Task: estimate the PBE+U result for Mn3NaO12Ru4 [Im-3].
Answer: largest spin moment on one atom 4.190 μB

Q: What does DFT-PBE give for AlCa3Cu2V6 [C2/m]?
A: The largest spin moment on one atom is 1.330 μB.

Task: estimate the DFT-r2SCAN result for Cr2Nb2O9Zn2 [P1].
Answer: largest spin moment on one atom 3.630 μB

Q: What does PBE+U give for MnO7Si2Sr [Cmcm]?
A: The largest spin moment on one atom is 2.780 μB.

Task: estimate the DFT-PBE result for AlCr2O6V [R3] (+2% biaxial strain in the (0001) plane, other dimensions held) (remark: not the ground state).
Answer: largest spin moment on one atom 2.488 μB, energy relative to the unstrained cell 12.03 meV/atom and mean in-plane stress, positive in tension 9.483 GPa

Q: What does DFT-r2SCAN give for a sheet of PbMnCl2I2?
A: The largest spin moment on one atom is 4.414 μB.

Task: estimate the PBE+U result for NaLaMnO4 [P4/nmm].
Answer: largest spin moment on one atom 2.970 μB

Task: estimate the DFT-PBEsol result for Fe4O3F5 [Amm2] (-2.25% uniaxial strain along [010]).
Answer: largest spin moment on one atom 3.739 μB